First-principles data

According to r²SCAN, an In atom (bonded to 6 O at 2.03 to 2.46 Å) in a-In–Ga–Zn–O with cation ratio In:Ga:Zn = 1:2:1 (quenched sample no. 7, free of defects) (remark: such values missed their lab check, which had only other elements; a learned potential made the glass) has a ¹¹⁵In quadrupolar coupling constant C_Q of -246 MHz and a ηQ of 0.83.
According to LAK on r²SCAN geometries, an In atom (bonded to 6 O; 3.59 Å from the defect) at an O vacancy with one H 3.8 Å away (charge -1; as H on metal; the missing O was bonded to 1 Ga and 2 Zn; the metals nearest to the vacant site are In at 1.6 Å, In at 1.8 Å, Zn at 1.9 Å, Zn at 3.5 Å and In at 3.6 Å) in a-In–Ga–Zn–O with cation ratio In:Ga:Zn = 5:1:3 (remark: such values missed their lab check, which had only other elements; a learned potential made the glass; it may ionize in a larger cell; metals trap two of the electrons, and in HSE06 such forms are almost never as stable as charge +1) has a ¹¹⁵In quadrupolar coupling constant C_Q of -225 MHz.
According to LAK on r²SCAN geometries, an In atom (bonded to 6 O; 3.72 Å from the defect) at an O vacancy holding one H (charge +1; as H on metal; the missing O was bonded to 4 In; nearest metals In at 2.1 Å, In at 2.3 Å, In at 2.3 Å, In at 2.5 Å and In at 3.1 Å) in a-In–Ga–Zn–O with cation ratio In:Ga:Zn = 3:1:1 (remark: such values missed their lab check, which had only other elements; a learned potential made the glass) has a ¹¹⁵In quadrupolar coupling constant C_Q of -132 MHz.
At the LAK on r²SCAN geometries level, an In atom (bonded to 5 O; 3.95 Å from the defect) at an O vacancy (charge +2; the missing O was bonded to 3 In; nearest metals In at 2.3 Å, In at 2.4 Å, In at 2.4 Å, In at 3.2 Å and In at 3.5 Å) in amorphous InZnO_x (In/Zn = 5/1) (remark: such values missed their lab check, which had only other elements; a learned potential made the glass) shows a ¹¹⁵In quadrupolar coupling constant C_Q of -247 MHz.
According to r²SCAN, an In atom (bonded to 6 O; 3.24 Å from the defect) at interstitial H (charge +1; as a hydroxyl; nearest metals Ga at 2.7 Å, In at 2.7 Å, In at 2.8 Å, In at 2.9 Å and In at 3.0 Å) in a-In–Ga–Zn–O with cation ratio In:Ga:Zn = 4:1:1 (remark: such values missed their lab check, which had only other elements; a learned potential made the glass; includes a lasting rearrangement of the glass; the sign means little, as η is near 1) has a ¹¹⁵In quadrupolar coupling constant C_Q of -214 MHz and a ηQ of 0.96.
At the r²SCAN level, an In atom (bonded to 5 O; to 4 O without the defect; 2.49 Å from the defect) at an O vacancy (charge +2; the missing O was bonded to 2 In and 1 Ga; nearest metals Ga at 2.0 Å, In at 2.2 Å, In at 2.5 Å, Ga at 3.3 Å and Zn at 3.6 Å) in a-In–Ga–Zn–O with cation ratio In:Ga:Zn = 2:1:2 (remark: such values missed their lab check, which had only other elements; a learned potential made the glass; includes a lasting rearrangement of the glass; the sign means little, as η is near 1) shows a ¹¹⁵In quadrupolar coupling constant C_Q of 281 MHz and a ηQ of 0.98.
According to HSE06 on r²SCAN geometries, an In atom (bonded to 6 O at 2.11 to 2.37 Å) in a-In–Ga–Zn–O with cation ratio In:Ga:Zn = 1:3:6 (quenched sample no. 6, free of defects) (remark: such values missed their lab check, which had only other elements; a learned potential made the glass) has a ¹¹⁵In quadrupolar coupling constant C_Q of 199 MHz.
According to LAK on r²SCAN geometries, an In atom (bonded to 5 O and 1 H; to 5 O without the defect; 2.01 Å from the defect) at an O vacancy holding one H (charge -1; as H on metal; the missing O was bonded to 1 In and 2 Ga; nearest metals Ga at 1.6 Å, In at 1.7 Å, Ga at 2.2 Å, Ga at 3.3 Å and In at 3.4 Å) in amorphous In-Ga oxide (In:Ga = 1:5) (remark: such values missed their lab check, which had only other elements; a learned potential made the glass; metals trap two of the electrons, and in HSE06 such forms are almost never as stable as charge +1; includes a lasting rearrangement of the glass) has a ¹¹⁵In quadrupolar coupling constant C_Q of 61 MHz.
According to LAK on r²SCAN geometries, an In atom (bonded to 5 O; to 6 O without the defect; 2.28 Å from the defect) at an O vacancy (charge 0; the missing O was bonded to 4 In; nearest metals In at 1.8 Å, In at 2.1 Å, In at 2.3 Å, In at 2.7 Å and Ga at 3.7 Å) in amorphous InGaO_x (In/Ga = 2/1) (remark: such values missed their lab check, which had only other elements; a learned potential made the glass) has a ¹¹⁵In quadrupolar coupling constant C_Q of 181 MHz.
According to HSE06 on r²SCAN geometries, an In atom (bonded to 5 O; 3.03 Å from the defect) at an O vacancy holding two H (charge +2; as one H on metal and a hydroxyl; the missing O was bonded to 1 In and 2 Ga; nearest metals Ga at 1.9 Å, In at 2.2 Å, Ga at 2.5 Å, Ga at 2.8 Å and Ga at 3.6 Å) in amorphous InGaO_x (In/Ga = 1/2) (remark: such values missed their lab check, which had only other elements; a learned potential made the glass) has a ¹¹⁵In quadrupolar coupling constant C_Q of 315 MHz.
At the r²SCAN level, an In atom (bonded to 5 O; 3.11 Å from the defect) at an O vacancy (charge 0; the missing O was bonded to 2 In and 1 Zn; nearest metals In at 1.7 Å, In at 2.2 Å, Zn at 2.4 Å, In at 3.0 Å and In at 3.1 Å) in a-In–Ga–Zn–O with cation ratio In:Ga:Zn = 2:1:3 (remark: such values missed their lab check, which had only other elements; a learned potential made the glass) shows a ¹¹⁵In quadrupolar coupling constant C_Q of -289 MHz and a ηQ of 0.35.
At the HSE06 on r²SCAN geometries level, an In atom (bonded to 5 O; 3.10 Å from the defect) at an O vacancy with one H 2.4 Å away (charge -1; as H on metal; the missing O was bonded to 2 In and 2 Zn; the metals nearest to the vacant site are In at 1.8 Å, Zn at 2.2 Å, In at 2.4 Å, Zn at 2.4 Å and Zn at 3.5 Å) in amorphous InZnO_x (In/Zn = 1/2) (remark: such values missed their lab check, which had only other elements; a learned potential made the glass; it may ionize in a larger cell; metals trap two of the electrons, and in HSE06 such forms are almost never as stable as charge +1) shows a ¹¹⁵In quadrupolar coupling constant C_Q of -157 MHz.
At the r²SCAN level, an In atom (bonded to 6 O at 2.06 to 2.37 Å) in a-In–Ga–Zn–O with cation ratio In:Ga:Zn = 2:3:1 (quenched sample no. 3, free of defects) (remark: such values missed their lab check, which had only other elements; a learned potential made the glass; the sign means little, as η is near 1) shows a ¹¹⁵In quadrupolar coupling constant C_Q of -208 MHz and a ηQ of 0.99.
At the HSE06 on r²SCAN geometries level, an In atom (bonded to 6 O at 2.07 to 2.35 Å) in a-In–Ga–Zn–O with cation ratio In:Ga:Zn = 3:2:1 (quenched sample no. 4, free of defects) (remark: such values missed their lab check, which had only other elements; a learned potential made the glass) shows a ¹¹⁵In quadrupolar coupling constant C_Q of 227 MHz.
At the r²SCAN level, an In atom (bonded to 5 O; 2.85 Å from the defect) at interstitial H (charge +1; as a hydroxyl; nearest metals Zn at 2.5 Å, In at 2.6 Å, In at 2.6 Å, Zn at 2.7 Å and In at 2.8 Å) in amorphous InZnO_x (In/Zn = 2/1) (remark: such values missed their lab check, which had only other elements; a learned potential made the glass) shows a ¹¹⁵In quadrupolar coupling constant C_Q of 75 MHz and a ηQ of 0.82.
At the HSE06 on r²SCAN geometries level, an In atom (neighbours O at 2.01, 2.06, 2.11 and 2.16 Å; nearest metal Zn at 2.92 Å; 2.59 Å from the defect) at an O vacancy (charge +2; the missing O was bonded to 2 In and 1 Ga; nearest metals Ga at 1.8 Å, In at 2.4 Å, In at 2.6 Å, Zn at 3.2 Å and In at 3.5 Å) in amorphous In-Ga-Zn oxide (In:Ga:Zn = 5:1:6) (remark: such values missed their lab check, which had only other elements; a learned potential made the glass; the sign means little, as η is near 1) shows a ¹¹⁵In quadrupolar coupling constant C_Q of -370 MHz and a ηQ of 0.93.
At the HSE06 on r²SCAN geometries level, an In atom (bonded to 5 O at 2.05 to 2.28 Å) (the lower in coupling of 2 such) in amorphous In2O3 (defect-free, quenched sample 5) (remark: such values missed their lab check, which had only other elements; a learned potential made the glass) shows a ¹¹⁵In quadrupolar coupling constant C_Q of -160 MHz.
According to r²SCAN, an In atom (bonded to 5 O; to 6 O without the defect; 2.48 Å from the defect) at an O vacancy (charge 0; the missing O was bonded to 1 In and 3 Ga; nearest metals Ga at 1.5 Å, Ga at 2.0 Å, Ga at 2.4 Å, In at 2.5 Å and Ga at 3.2 Å) in a-In–Ga–Zn–O with cation ratio In:Ga:Zn = 1:4:1 (remark: such values missed their lab check, which had only other elements; a learned potential made the glass) has a ¹¹⁵In quadrupolar coupling constant C_Q of 204 MHz and a ηQ of 0.77.
According to HSE06 on r²SCAN geometries, an In atom (bonded to 5 O; 3.77 Å from the defect) at an O vacancy holding one H (charge +1; as H on metal; the missing O was bonded to 1 In, 2 Ga and 1 Zn; nearest metals Ga at 1.8 Å, Zn at 1.8 Å, In at 2.2 Å, Ga at 2.9 Å and In at 3.7 Å) in amorphous In-Ga-Zn oxide (In:Ga:Zn = 2:1:1) (remark: such values missed their lab check, which had only other elements; a learned potential made the glass) has a ¹¹⁵In quadrupolar coupling constant C_Q of 237 MHz.
At the LAK on r²SCAN geometries level, an In atom (bonded to 6 O; 2.87 Å from the defect) at interstitial H (charge +1; as a hydroxyl; nearest metals Ga at 2.3 Å, Ga at 2.4 Å, Ga at 2.7 Å, Ga at 2.8 Å and In at 2.9 Å) in amorphous InGaO_x (In/Ga = 1/1) (remark: such values missed their lab check, which had only other elements; a learned potential made the glass) shows a ¹¹⁵In quadrupolar coupling constant C_Q of 154 MHz.
According to LAK on r²SCAN geometries, an In atom (bonded to 6 O; 3.61 Å from the defect) at interstitial H (charge -1; as a hydroxyl; nearest metals Ga at 2.3 Å, In at 2.4 Å, Ga at 2.6 Å, In at 2.6 Å and In at 3.4 Å) in amorphous In-Ga oxide (In:Ga = 3:1) (remark: such values missed their lab check, which had only other elements; a learned potential made the glass; it may ionize in a larger cell; metals trap two of the electrons, and in HSE06 such forms are almost never as stable as charge +1; the sign means little, as η is near 1) has a ¹¹⁵In quadrupolar coupling constant C_Q of 187 MHz.
According to r²SCAN, an In atom (bonded to 6 O; to 5 O without the defect; 2.55 Å from the defect) at interstitial H (charge -1; as a hydroxyl; nearest metals In at 2.5 Å, In at 2.7 Å, In at 2.8 Å, Ga at 2.8 Å and Ga at 2.9 Å) in a-In–Ga–Zn–O with cation ratio In:Ga:Zn = 10:1:1 (remark: such values missed their lab check, which had only other elements; a learned potential made the glass; it may ionize in a larger cell; metals trap two of the electrons, and in HSE06 such forms are almost never as stable as charge +1) has a ¹¹⁵In quadrupolar coupling constant C_Q of -210 MHz and a ηQ of 0.72.
According to HSE06 on r²SCAN geometries, an In atom (bonded to 6 O; 3.08 Å from the defect) at an O vacancy with one H 2.2 Å away (charge -1; as H on metal; the missing O was bonded to 1 In, 1 Ga and 2 Zn; the metals nearest to the vacant site are Ga at 1.7 Å, Zn at 1.8 Å, Zn at 2.3 Å, In at 2.4 Å and Zn at 2.9 Å) in non-crystalline InGaZnO₄ formed by cooling at 3 kelvin per picosecond (remark: such values missed their lab check, which had only other elements; a learned potential made the glass; metals trap two of the electrons, and in HSE06 such forms are almost never as stable as charge +1) has a ¹¹⁵In quadrupolar coupling constant C_Q of 107 MHz.
According to HSE06 on r²SCAN geometries, an In atom (bonded to 5 O; 3.93 Å from the defect) at interstitial H (charge -1; as H on metal; nearest metals In at 1.8 Å, Zn at 2.6 Å, In at 3.1 Å, Zn at 3.1 Å and Zn at 3.1 Å) in amorphous InZnO_x (In/Zn = 1/1) (remark: such values missed their lab check, which had only other elements; a learned potential made the glass; usually not the lowest form at this charge) has a ¹¹⁵In quadrupolar coupling constant C_Q of -171 MHz.
At the HSE06 on r²SCAN geometries level, an In atom (with a share of the trapped electrons; neighbours O at 2.11, 2.14, 2.29 and 2.30 Å; nearest metal Ga at 2.67 Å; 1.62 Å from the defect) at an O vacancy (charge 0; the missing O was bonded to 1 In, 1 Ga and 2 Zn; nearest metals Ga at 1.6 Å, In at 1.6 Å, Zn at 2.7 Å, Zn at 2.9 Å and Ga at 3.1 Å) in a-In–Ga–Zn–O with cation ratio In:Ga:Zn = 1:1:2 (remark: such values missed their lab check, which had only other elements; a learned potential made the glass) shows a ¹¹⁵In quadrupolar coupling constant C_Q of 194 MHz and a ηQ of 0.53.